Simulation summary

Formula & System & Method & Remark & Work function [eV] \\
\hline
Ge2SSe & Bi substituting for Ge (next to 2 S and 1 Se) in a sheet, 1 in 16 & r2SCAN & doubtful & 3.44 \\